| formula | space group | measured | method | result |
|---|---|---|---|---|
| Y2Bi4S9 | C2/m, monoclinic | - | r2SCAN+rVV10 | density 5.54 g/cm³; energy above competing phases 52 meV/atom; cohesive energy 4.16 eV/atom |
| silver tetraiodobismuthate | P2/c, monoclinic | - | r2SCAN+D4 | density 5.91 g/cm³; energy above competing phases 6 meV/atom |
| rutile-type zirconium oxide | - | ZrO2 (baddeleyite, P21/c): density = 5.82 g/cm³ (measured specific gravity, natural mineral); ZrO2 (monoclinic, P21/c): cohesive energy = 7.63 eV per atom (atomization enthalpy at 298 K, thermochemical cycle) | DFT-r2SCAN | density 5.30 g/cm³; energy above competing phases 62 meV/atom; cohesive energy 7.45 eV/atom |
| InAlSb2 | P-4m2, tetragonal | - | r2SCAN+rVV10 | density 5.04 g/cm³; energy above competing phases 8 meV/atom; cohesive energy 3.21 eV/atom |
| Pd27Te5 | F-43m, cubic | - | DFT-r2SCAN | density 11.35 g/cm³; energy above competing phases 27 meV/atom; cohesive energy 3.98 eV/atom; states at Fermi level 0.62 per eV per atom |
| LaZr2VO8 | I-42m, tetragonal | - | DFT-r2SCAN | density 5.50 g/cm³; energy above competing phases 106 meV/atom; cohesive energy 6.97 eV/atom |
| La7BiTi8Sb8O48 | P312, trigonal | - | DFT-HSE06 | density 5.66 g/cm³; energy above competing phases 4 meV/atom |
| dizirconium trioxide | P-4m2, tetragonal | - | DFT-r2SCAN | density 6.79 g/cm³; energy above competing phases 24 meV/atom; cohesive energy 7.36 eV/atom; states at Fermi level 0.13 per eV per atom |
| Sc2Zr3Ge5 | Cmcm, orthorhombic | - | DFT-r2SCAN | density 6.38 g/cm³; energy above competing phases 4 meV/atom; cohesive energy 5.33 eV/atom; states at Fermi level 0.36 per eV per atom |
| Tl3BiI6 | P2_1/c, monoclinic | - | r2SCAN+rVV10 | density 6.62 g/cm³; energy above competing phases -8 meV/atom; cohesive energy 2.48 eV/atom |
| Rb2Zn6O7 | Pnnm | - | r2SCAN+rVV10 | density 5.65 g/cm³; energy above competing phases 7 meV/atom; cohesive energy 3.73 eV/atom |
| ZrNi6In2Ga4 | P6/mmm, hexagonal | - | r2SCAN+rVV10 | density 8.76 g/cm³; energy above competing phases 50 meV/atom; cohesive energy 4.45 eV/atom; states at Fermi level 0.43 per eV per atom |
| CaIr2Ge2 | I4/mmm | - | DFT-r2SCAN | density 10.56 g/cm³; energy above competing phases -99 meV/atom; cohesive energy 5.55 eV/atom; states at Fermi level 0.25 per eV per atom |
| Tl6HgMoP8O16F16 | C2/m, monoclinic | - | r2SCAN+rVV10 | density 4.96 g/cm³; energy above competing phases 102 meV/atom; cohesive energy 4.50 eV/atom |
| RbLa4Sb2AsTe2 | R3m, rhombohedral | - | r2SCAN+rVV10 | density 5.62 g/cm³; energy above competing phases 25 meV/atom; cohesive energy 4.79 eV/atom |
| Tl4WTeO12 | P321 | - | r2SCAN+rVV10 | density 9.22 g/cm³; energy above competing phases 30 meV/atom; cohesive energy 4.28 eV/atom |
| RbGaO2 | Pbca, orthorhombic | - | DFT-r2SCAN | density 4.80 g/cm³; energy above competing phases -84 meV/atom; cohesive energy 4.33 eV/atom |
| HgAl4 | P-3, trigonal | - | DFT-r2SCAN | density 5.76 g/cm³; cohesive energy 2.92 eV/atom; states at Fermi level 0.385 per eV per atom |
| Nd5NSe4 | P-1, triclinic | - | DFT-r2SCAN | density 7.07 g/cm³; energy above competing phases 26 meV/atom; states at Fermi level 0.41 per eV per atom |
| BaMn2P2 | I4/mmm | - | DFT-r2SCAN | density 4.82 g/cm³; energy above competing phases -229 meV/atom; cohesive energy 4.11 eV/atom |
| In3GaO6 | Ia-3, cubic | - | DFT-r2SCAN | density 6.91 g/cm³; energy above competing phases 39 meV/atom; cohesive energy 4.58 eV/atom |
| ZnTiTeO6 | P312, trigonal | - | DFT-r2SCAN | density 5.59 g/cm³; energy above competing phases 46 meV/atom; cohesive energy 4.73 eV/atom |
| Ba3AgRu2O9 | P6_3/mmc, hexagonal | - | DFT-r2SCAN | density 6.53 g/cm³; energy above competing phases 0 meV/atom; cohesive energy 5.03 eV/atom; states at Fermi level 0.21 per eV per atom |
| Tl4TiO4 | I-4, tetragonal | - | r2SCAN+rVV10 | density 8.65 g/cm³; energy above competing phases 35 meV/atom; cohesive energy 4.44 eV/atom |